Calculated properties

Crystal; Case; Functional; Remark; Result
initially bare tetragonal SrTiO3(001), TiO2-ended, after adsorbing 14.9 HCl per nm²; 1.21 nm² cell; r²SCAN+rVV10; a rebuilt layer, which a real surface needn't reach; "initial-state mean Bader charge of the surface strontium atoms that go on to bond 3 added Cl 1.62 e; mean net atomic charge (Bader) after modification, surface Sr with 3 added Cl neighbors 1.64 e; initial mean bond distance to back-bonded O neighbors, intact bonds, for surface Sr that takes up 3 added Cl 2.714 Å; dbb(Sr–O), mean over intact back bonds, after modification, surface Sr bonded to 3 added Cl 2.649 Å"
initially clean anatase TiO2(001) after adsorption of 10.9 HBr/nm²; A = 1.28 nm² per surface cell; r²SCAN+rVV10; "a lower structure may exist; a rebuilt layer, which a real surface needn't reach; the starting surface has a lower form"; "initial-state mean Bader charge of the surface titanium atoms that go on to bond 1 added Br 2.29 e; mean net atomic charge (Bader) after modification, surface Ti with 1 added Br neighbors 2.29 e; initial mean bond distance to back-bonded O neighbors, intact bonds, for surface Ti that takes up 1 added Br 1.954 Å; dbb(Ti–O), mean over intact back bonds, after modification, surface Ti bonded to 1 added Br 1.925 Å"
Ag(111) slab, initially bare, with N surface coverage of 1.2 atoms per square nanometre; A = 0.86 nm² per surface cell; r²SCAN+rVV10; -; "initial-state mean Bader charge of the surface silver atoms that go on to bond 1 added N -0.02 e; mean net atomic charge (Bader) after modification, surface Ag with 1 added N neighbors 0.17 e; initial mean bond distance to back-bonded Ag neighbours, intact bonds, for surface Ag that takes up 1 added N 2.881 Å; average length of the unbroken Ag–Ag back bonds after surface modification, for surface Ag atoms with 1 added N attached 2.922 Å"
1L MoS2, adsorbed hydrogen at an areal density of 2.9 atoms/nm²; A = 1.40 nm² per surface cell; r²SCAN+rVV10; a rebuilt layer, which a real surface needn't reach; "initial mean Bader charge on lifted surface S with 1 bonds to added H -0.66 e; mean Bader charge of lifted surface S bonded to 1 H from the added atoms, after modification 0.09 e"
rearranged form of fluorinated α-Al2O3(1-102), with terminal F and bridging F, after adsorbing 6.6 HF per nm²; A = 1.22 nm² per surface cell; r²SCAN+rVV10; a rebuilt layer, which a real surface needn't reach; "initial-state mean Bader charge of the surface aluminum atoms that go on to bond 1 added F 2.60 e; mean net atomic charge (Bader) after modification, surface Al with 1 added F neighbors 2.62 e; avg. length of intact Al–F/Al–O back bonds, before modification, surface Al binding 1 added F 1.798 Å; average length of intact back bonds to F and O after modification, for surface Al bonded to 1 added F 1.871 Å"
F-covered GaAs(110) at a coverage of 22.2 F atoms/nm², starting from the clean surface; A = 1.35 nm² per surface cell; r²SCAN+rVV10; a rebuilt layer, which a real surface needn't reach; "initial-state mean Bader charge of the surface gallium atoms that go on to bond 5 added F 0.68 e; mean net atomic charge (Bader) after modification, surface Ga with 5 added F neighbors 2.01 e; initial mean bond distance to back-bonded As neighbors, intact bonds, for surface Ga that takes up 5 added F 2.413 Å; dbb(Ga–As), mean over intact back bonds, after modification, surface Ga bonded to 5 added F 2.527 Å"
initially bare Ir(100), after adsorbing 10.2 F per nm²; 1.18 nm² cell; r²SCAN+rVV10; -; "initial-state mean Bader charge of the surface iridium atoms that go on to bond 1 added F -0.06 e; mean net atomic charge (Bader) after modification, surface Ir with 1 added F neighbors 0.28 e; initial mean bond distance to back-bonded Ir neighbours, intact bonds, for surface Ir that takes up 1 added F 2.673 Å; average length of the unbroken Ir–Ir back bonds after surface modification, for surface Ir atoms with 1 added F attached 2.669 Å"
initially bare Ru(10-10), after adsorbing 8.7 F per nm²; 0.92 nm² cell; r²SCAN+rVV10; "its electronic state is in doubt; r2SCAN+rVV10's magnetism here may be an artefact"; "initial-state mean Bader charge of the surface ruthenium atoms that go on to bond 2 added F -0.04 e; mean net atomic charge (Bader) after modification, surface Ru with 2 added F neighbors 0.49 e; initial mean bond distance to back-bonded Ru neighbours, intact bonds, for surface Ru that takes up 2 added F 2.627 Å; average length of the unbroken Ru–Ru back bonds after surface modification, for surface Ru atoms with 2 added F attached 2.680 Å"
AlN(0001), with OH on three in four of the top Al atoms and H2O on the rest, after adsorbing 4.0 HCl per nm²; 1.00 nm² cell; r²SCAN+rVV10; "a rebuilt layer, which a real surface needn't reach; the polar slab has an unscreened field; the starting surface has a lower form"; "initial-state mean Bader charge of the surface nitrogen atoms that go on to bond 1 added H -2.49 e; mean net atomic charge (Bader) after modification, surface N with 1 added H neighbors -2.08 e; initial mean bond distance to back-bonded Al neighbors, intact bonds, for surface N that takes up 1 added H 1.885 Å; dbb(N–Al), mean over intact back bonds, after modification, surface N bonded to 1 added H 1.883 Å"
SiO2(0001) (α-quartz, 9.7 F per nm²) after adsorbing 4.2 HF per nm²; A = 1.44 nm² per surface cell; r²SCAN+rVV10; a rebuilt layer, which a real surface needn't reach; "initial-state mean Bader charge of the surface silicon atoms that go on to bond 1 added F 3.37 e; mean net atomic charge (Bader) after modification, surface Si with 1 added F neighbors 3.38 e; initial mean bond distance to back-bonded O neighbors, intact bonds, for surface Si that takes up 1 added F 1.612 Å; dbb(Si–O), mean over intact back bonds, after modification, surface Si bonded to 1 added F 1.603 Å"
1.6 O per nm² adsorbed on Ge(100)-(2×1) with both atoms of every dimer singly capped by H; A = 1.28 nm² per surface cell; r²SCAN+rVV10; a rebuilt layer, which a real surface needn't reach; "initial-state mean Bader charge of the surface germanium atoms that go on to bond 1 added O 0.31 e; mean net atomic charge (Bader) after modification, surface Ge with 1 added O neighbors 0.96 e; initial mean bond distance to back-bonded Ge neighbours, intact bonds, for surface Ge that takes up 1 added O 2.447 Å; average length of the unbroken Ge–Ge back bonds after surface modification, for surface Ge atoms with 1 added O attached 2.446 Å"
W(110) slab, initially bare, with N surface coverage of 4.7 atoms per square nanometre; A = 0.85 nm² per surface cell; r²SCAN+rVV10; -; "initial-state mean Bader charge of the surface tungsten atoms that go on to bond 1 added N -0.07 e; mean net atomic charge (Bader) after modification, surface W with 1 added N neighbors 0.39 e; initial mean bond distance to back-bonded W neighbours, intact bonds, for surface W that takes up 1 added N 2.717 Å; average length of the unbroken W–W back bonds after surface modification, for surface W atoms with 1 added N attached 2.732 Å"
Pd(111) slab, initially bare, with Cl surface coverage of 15.3 atoms per square nanometre; A = 0.79 nm² per surface cell; r²SCAN+rVV10; "a rebuilt layer, which a real surface needn't reach; its electronic state is in doubt; r2SCAN+rVV10's magnetism here may be an artefact"; "initial-state mean Bader charge of the surface palladium atoms that go on to bond 1 added Cl 0.02 e; mean net atomic charge (Bader) after modification, surface Pd with 1 added Cl neighbors 0.09 e; initial mean bond distance to back-bonded Pd neighbours, intact bonds, for surface Pd that takes up 1 added Cl 2.751 Å; average length of the unbroken Pd–Pd back bonds after surface modification, for surface Pd atoms with 1 added Cl attached 2.768 Å"
4H-SiC(11-20) + 11.2 HF/nm² (adsorbed on the bare surface); A = 1.07 nm² per surface cell; r²SCAN+rVV10; a rebuilt layer, which a real surface needn't reach; "initial-state mean Bader charge of the surface carbon atoms that go on to bond 1 added H -2.79 e; mean net atomic charge (Bader) after modification, surface C with 1 added H neighbors -2.24 e; initial mean bond distance to back-bonded Si neighbors, intact bonds, for surface C that takes up 1 added H 1.818 Å; dbb(C–Si), mean over intact back bonds, after modification, surface C bonded to 1 added H 1.860 Å"
initially adsorbate-free p(2×2) buckled-dimer Si0.5Ge0.5(100), bearing 13.1 adsorbed O atoms per nm²; A = 1.23 nm² per surface cell; r²SCAN+rVV10; "a rebuilt layer, which a real surface needn't reach; one random arrangement of the alloy"; "initial-state mean Bader charge of the surface silicon atoms that go on to bond 2 added O 0.14 e; mean net atomic charge (Bader) after modification, surface Si with 2 added O neighbors 1.90 e; initial mean bond distance to back-bonded Ge neighbors, intact bonds, for surface Si that takes up 2 added O 2.429 Å; dbb(Si–Ge), mean over intact back bonds, after modification, surface Si bonded to 2 added O 2.413 Å"
Al(100) slab, initially bare, with Br surface coverage of 12.6 atoms per square nanometre; A = 1.27 nm² per surface cell; r²SCAN+rVV10; a rebuilt layer, which a real surface needn't reach; "initial-state mean Bader charge of the surface aluminum atoms that go on to bond 1 added Br 0.00 e; mean net atomic charge (Bader) after modification, surface Al with 1 added Br neighbors 0.38 e; initial mean bond distance to back-bonded Al neighbours, intact bonds, for surface Al that takes up 1 added Br 2.845 Å; average length of the unbroken Al–Al back bonds after surface modification, for surface Al atoms with 1 added Br attached 2.790 Å"